protolytic elimination of HCl from SnClF + HF to form SnF2 in the gas phase | transition-state theory with Eckart tunneling on PBE0-D3(BJ)//ωB97X-D3(BJ) (remark: the same calculation in ωB97M-V missed its lab check on rates; overstated, as the saddle lies below the reactants) | log10 k_HPL at 100 °C (k in cm³/molecule/s) -13.0 | log10 k_HPL at 200 °C (k in cm³/molecule/s) -12.5 | log10 k_HPL at 300 °C (k in cm³/molecule/s) -12.4 | log10 k_HPL at 400 °C (k in cm³/molecule/s) -12.4
vapor-phase oxidative addition (OA) step RuCl4 + HI → RuHCl4I | transition-state theory with Eckart tunneling on PBE0-D3(BJ)//ωB97X-D3(BJ) (remark: the same calculation in ωB97M-V missed its lab check on rates; a ground state's spin is unsure; spin-contaminated; needs a change of spin, so may be far slower; a far lower saddle may exist; may be far slower at low pressure; a path in another spin may be far faster) | log10(k∞/cm³ molecule⁻¹ s⁻¹) at 100 °C on the triplet surface -27.9 | log10(k∞/cm³ molecule⁻¹ s⁻¹) at 200 °C on the triplet surface -24.6 | log10(k∞/cm³ molecule⁻¹ s⁻¹) at 300 °C on the triplet surface -22.4 | log10(k∞/cm³ molecule⁻¹ s⁻¹) at 400 °C on the triplet surface -20.8
protolytic elimination of HBr from WBr5 + HCOOH to form W(HCOO)Br4 in the gas phase | transition-state theory with Eckart tunneling on ωB97M-V//ωB97X-D3(BJ) (remark: this method missed its lab check on rates; strong spin-orbit coupling is left out) | log10 k_HPL at 100 °C (k in cm³/molecule/s) -15.2 | log10 k_HPL at 200 °C (k in cm³/molecule/s) -15.0 | log10 k_HPL at 300 °C (k in cm³/molecule/s) -14.9 | log10 k_HPL at 400 °C (k in cm³/molecule/s) -14.8
the gas-phase protolysis Si(NH2)(OCH3)3 + NH3 → Si(NH2)2(OCH3)2 + CH3OH | transition-state theory with Eckart tunneling on PW6B95-D3(BJ)//ωB97X-D3(BJ) (remark: the same calculation in ωB97M-V missed its lab check on rates) | log10 k_HPL at 100 °C (k in cm³/molecule/s) -29.8 | log10 k_HPL at 200 °C (k in cm³/molecule/s) -26.7 | log10 k_HPL at 300 °C (k in cm³/molecule/s) -24.5 | log10 k_HPL at 400 °C (k in cm³/molecule/s) -23.0
protolytic elimination of CH3CHCH2 from Ni(CH2CHCH2)2 + PH3 to form Ni(CH2CHCH2)(PH2) in the gas phase | transition-state theory with Eckart tunneling on r2SCAN-D4//ωB97X-D3(BJ) (remark: the same calculation in ωB97M-V missed its lab check on rates) | log10 k_HPL at 100 °C (k in cm³/molecule/s) -22.1 | log10 k_HPL at 200 °C (k in cm³/molecule/s) -20.2 | log10 k_HPL at 300 °C (k in cm³/molecule/s) -18.9 | log10 k_HPL at 400 °C (k in cm³/molecule/s) -18.0
ligand redistribution HfF4(g) + SiCl4(g) → HfClF3(g) + SiCl3F(g) | transition-state theory with Eckart tunneling on PBE0-D3(BJ)//ωB97X-D3(BJ) (remark: not checked against measurements; part of the path wasn't followed, so the barrier may be higher) | log10 k_HPL at 100 °C (k in cm³/molecule/s) -21.9 | log10 k_HPL at 200 °C (k in cm³/molecule/s) -20.3 | log10 k_HPL at 300 °C (k in cm³/molecule/s) -19.3 | log10 k_HPL at 400 °C (k in cm³/molecule/s) -18.6
ligand redistribution ScBr3(g) + SiH2Cl2(g) → ScHBr2(g) + SiHBrCl2(g) | transition-state theory with Eckart tunneling on ωB97M-V//ωB97X-D3(BJ) (remark: not checked against measurements; in ωB97M-V at 300 °C it's limited by the products' separation, so only an upper bound) | log10 k_HPL at 100 °C (k in cm³/molecule/s) -26.3 | log10 k_HPL at 200 °C (k in cm³/molecule/s) -22.4 | log10 k_HPL at 300 °C (k in cm³/molecule/s) -20.0 | log10 k_HPL at 400 °C (k in cm³/molecule/s) -18.9
gas-phase ligand exchange TaCp(CO)4 + AlCl3 → TaCl(CO)4 + AlCpCl2 | transition-state theory with Eckart tunneling on ωB97M-V//ωB97X-D3(BJ) (remark: not checked against measurements) | log10 k_HPL at 100 °C (k in cm³/molecule/s) -29.3 | log10 k_HPL at 200 °C (k in cm³/molecule/s) -24.9 | log10 k_HPL at 300 °C (k in cm³/molecule/s) -22.4 | log10 k_HPL at 400 °C (k in cm³/molecule/s) -21.2
ligand redistribution GeH3Cl(g) + BH3(g) → GeH4(g) + BH2Cl(g) | transition-state theory with Eckart tunneling on r2SCAN-D4//ωB97X-D3(BJ) (remark: not checked against measurements) | log10 k_HPL at 100 °C (k in cm³/molecule/s) -17.1 | log10 k_HPL at 200 °C (k in cm³/molecule/s) -16.1 | log10 k_HPL at 300 °C (k in cm³/molecule/s) -15.5 | log10 k_HPL at 400 °C (k in cm³/molecule/s) -15.0
gas-phase conversion of Mo(N(CH3)2)4 to Mo(N(CH3)2)3(SiH3) by Si2H6 with elimination of SiH3N(CH3)2 | transition-state theory with Eckart tunneling on PW6B95-D3(BJ)//ωB97X-D3(BJ) (remark: not checked against measurements; needs a change of spin, so may be far slower; another path may be far faster) | common logarithm of the limiting high-pressure second-order rate constant in cm³/(molecule·s) at 100 °C via the singlet pathway -23.8 | common logarithm of the limiting high-pressure second-order rate constant in cm³/(molecule·s) at 200 °C via the singlet pathway -22.1 | common logarithm of the limiting high-pressure second-order rate constant in cm³/(molecule·s) at 300 °C via the singlet pathway -21.0 | common logarithm of the limiting high-pressure second-order rate constant in cm³/(molecule·s) at 400 °C via the singlet pathway -20.1
gas-phase reaction between BBr3 and SiF2 yielding the insertion product BBr2SiBrF2 | transition-state theory with Eckart tunneling on r2SCAN-D4//ωB97X-D3(BJ) (remark: the same calculation in ωB97M-V missed its lab check on rates; may be far slower at low pressure) | log10 k_HPL at 100 °C (k in cm³/molecule/s) -13.8 | log10 k_HPL at 200 °C (k in cm³/molecule/s) -13.9 | log10 k_HPL at 300 °C (k in cm³/molecule/s) -13.9 | log10 k_HPL at 400 °C (k in cm³/molecule/s) -13.9
the gas-phase ligand exchange MoOF4 + TiCl4 → MoOClF3 + TiCl3F | transition-state theory with Eckart tunneling on PBE0-D3(BJ)//ωB97X-D3(BJ) (remark: not checked against measurements; part of the path wasn't followed, so the barrier may be higher) | log10 k_HPL at 100 °C (k in cm³/molecule/s) -18.1 | log10 k_HPL at 200 °C (k in cm³/molecule/s) -17.3 | log10 k_HPL at 300 °C (k in cm³/molecule/s) -16.8 | log10 k_HPL at 400 °C (k in cm³/molecule/s) -16.4